Computed values

## CoIr<sub>4</sub>Ga<sub>3</sub> (#139)
r2SCAN meta-GGA results
atomic volume: 14 Å³ per atom

## BaGa<sub>2</sub>Al<sub>2</sub> (#139)
r2SCAN meta-GGA results
atomic volume: 22 Å³ per atom

## Ce<sub>2</sub>NpPuP<sub>4</sub> (#10)
r2SCAN meta-GGA results
atomic volume: 25 Å³ per atom

## SrGaOsO<sub>5</sub> (#15)
r2SCAN meta-GGA results
atomic volume: 13 Å³ per atom

## Sc<sub>3</sub>RuRh<sub>2</sub>Ge<sub>3</sub> (#38)
r2SCAN meta-GGA results
atomic volume: 16 Å³ per atom

## Dy<sub>12</sub>Re<sub>5</sub>C<sub>15</sub> (#189)
r2SCAN meta-GGA results
atomic volume: 16 Å³ per atom

## AcH<sub>2</sub> (#225)
r2SCAN meta-GGA results
atomic volume: 17 Å³ per atom

## TaMoCo<sub>4</sub> (#164)
r2SCAN meta-GGA results
atomic volume: 13 Å³ per atom